Crystal, Space group, System, Functional, DOS within ~0.2 eV of EF [states/eV per atom], Strain energy [meV/atom], Stress along the uniaxial loading direction (positive for tension) [GPa]
Ga3AlN2P2, "Cm, No. 8", uniaxial strain ε = -2.4% along [010], LDA, 0.056, 5.227, -4.386